Task: estimate the r2SCAN result for Ti substituting for Rh at the Σ3 (111)[1-10] symmetric tilt grain boundary in CsCl-type RhAl (one solute atom per 0.61 nm²) (remark: not checked against measurements).
Answer: min E_seg vs. substitutional solute in bulk RhAl (E_seg < 0: segregation favored) -1.19 eV